Calculated properties

cubic ruthenium monoaluminide (RuAl) (No. 221), Ru randomly substituted for Al, starting from ferromagnetic order, with defects on 24% of aluminum positions, or 11.8 out of 100 sites in the crystal by DFT (PBEsol) => closest Al···Al contact 2.81 angstrom, minimum Al–Ru nearest-neighbor distance 2.46 angstrom, closest Ru···Ru contact 2.47 angstrom